First-principles data

When Hf2ZnGa5 (Cmmm, No. 65) is calculated with r2SCAN (remark: doubtful: the cell and its end members may not have kept one structure), the alloy formation enthalpy from the I4/mmm parent compounds HfGa3 and HfZn3 is 20.32 meV atom⁻¹.

We ran RPA@r2SCAN on HfZn2Ga (F222, No. 22) (remark: doubtful: the cell and its end members may not have kept one structure) and found that its alloy formation enthalpy from the I4/mmm parent compounds HfGa3 and HfZn3 is 73.00 meV atom⁻¹.